| formula | theory | vertical offset of Rh above the highest atoms of the clean substrate [Å] | off-site displacement of Rh [Å] | closest rhodium–aluminum contact distance [Å] | closest rhodium–iridium contact distance [Å] | Bader charge of the rhodium atom [e] | max. host atom displacement [Å] |
|---|---|---|---|---|---|---|---|
| Rh_Ir defect 4.4 Å beneath the Al/Ir-terminated (110) surface of IrAl | rev-vdW-DF2 | -4.43 | 0.01 | 2.59 | 2.98 | -1.55 | 0.01 |